[PBEsol+DMFT] Cs2LiMnCl6 [Fm-3m]: max. long-lived d moment (PM state) = 4.103 μB, maximum instantaneous local moment of a d shell = 4.197 μB
[DFT-PBEsol] rhombohedral Ag3TeO3F3 [R3]: bulk modulus B0 = 48 GPa
[DFT-HSE06] Si [C2/m], +3.6% biaxial strain in the (010) plane: calculated Eg = 1.27 eV [measured: unstrained Si (phase not stated): band gap 1.12 eV (298 K, indirect, bulk)]
[DFT-HSE06] orthorhombic Ga6AlPSb6 [Imm2]: d_max from P to its first coordination shell = 2.484 Å
[DFT-HSE06] tetragonal Hf2Mn [I4/mmm], in the Ta2Mn lattice: calculated Eg = 0.00 eV
[optB88-vdW] hexagonal MgTiTe2 [P6_3/mmc]: cell volume per atom = 24.6 Å^3/atom
[DFT-HSE06] tungsten(IV) sulfide, ultrathin sheet, under an in-plane biaxial strain of +1%: calculated Eg = 2.01 eV
[PBEsol+D3(BJ)] rhombohedral copper indium selenide [R-3m]: calculated Eg = 0.00 eV [measured: CuInSe2 (chalcopyrite, I-42d): band gap 1.05 eV]